formula & symmetry & functional & remark & magnetic moment per atom [μB/atom] \\
\hline
indium antimony telluride & P-3m1, no. 164 & r2SCAN meta-GGA & - & 0.0 \\
Sn2In2Ba3Br2 & P6_3/mmc, no. 194 & DFT (PBEsol) & - & 0.0 \\
Ca5Mo4O16(AsO4) & I41/a & r2SCAN+U & - & 0.0 \\
InZr3 & Pm-3m, no. 221 & r2SCAN meta-GGA & - & 0.0 \\
PdHf5Ge2 & Cmcm, no. 63 & r2SCAN meta-GGA & - & 0.0 \\
TlZr3C2Sb & P3m1, no. 156 & r2SCAN meta-GGA & - & 0.0 \\
In2Pr5As4 & I4/mmm, no. 139 & r2SCAN meta-GGA & 4f moments left out & 0.0 \\
Mn2MgBaKAs3 & P4/nmm, no. 129 & r2SCAN+rVV10 & - & 0.0 \\
HfMgAs2 & Pnnm, no. 58 & r2SCAN meta-GGA & - & 0.0 \\
divanadium pentoxide & P4/nmm, no. 129 & r2SCAN+U+rVV10 & - & 0.0 \\
Ca2Sr3Ba3Na2B6N12 & P-1, no. 2 & HSE06 hybrid DFT & - & 0.0 \\
PtLu2Ge & P2_1/m, no. 11 & r2SCAN meta-GGA & - & 0.0 \\
OsNbSb & F-43m, no. 216 & HSEsol & - & 0.0 \\
AlFeN2 & P3m1, no. 156 & r2SCAN meta-GGA & - & 0.0 \\
TaLu3O7 & P1, no. 1 & HSE06 hybrid DFT & - & 0.0 \\
CrFeLi2O4 & C2/m, no. 12 & HSE06 hybrid DFT & the magnetic order is undecided & 0.2 \\
InLiTe & R-3m, no. 166 & r2SCAN+rVV10 & - & 0.0 \\
ZnLi2Na2TeO6 & Fddd, no. 70 & r2SCAN meta-GGA & - & 0.0 \\
TaNiBiSrO6 & R3, no. 146 & HSE06 hybrid DFT & - & 0.0 \\
SbTe5 & C222_1, no. 20 & r2SCAN+rVV10 & - & 0.0 \\
RuMg2Cl6 & R-3, no. 148 & r2SCAN+rVV10 & - & 0.0 \\
AgGaAl2S5 & P21 & HSE06 hybrid DFT & - & 0.0 \\
W3Ta & Cmcm, no. 63 & r2SCAN meta-GGA & - & 0.0 \\
CaSiN2 & I-42d & r2SCAN+rVV10 & - & 0.0 \\
FeO2 & P42/mnm & r2SCAN meta-GGA & - & 0.0 \\
B5AsP4 & C222_1, no. 20 & r2SCAN+rVV10 & - & 0.0 \\
Al8Nb3Ti & I4/mmm, no. 139 & r2SCAN meta-GGA & the magnetic order is undecided & 0.0 \\
Cd2C2O3SI4 & P1, no. 1 & r2SCAN meta-GGA & - & 0.0 \\
MnCrB8 & P2_12_12, no. 18 & r2SCAN meta-GGA & - & 0.0 \\
Cs2MgGeTe2Se2 & P-421m & HSE06+D3 & - & 0.0 \\
VNb2Li3O6 & Cmcm, no. 63 & r2SCAN meta-GGA & - & 0.0 \\
Al17Co7FeGe3 & Amm2, no. 38 & r2SCAN meta-GGA & the magnetic order is undecided & 0.0 \\